Simulation summary

crystal & case & theory & average distance between the defect Si atom and 2 neighboring O atoms [Å] \\
\hline
monoclinic zirconium oxide & Si substitutional on Zr complexed with an O monovacancy, charge state 0, 3-fold coordinated O site, C1 symmetry & PBEsol at r2SCAN's lattice & 1.729 \\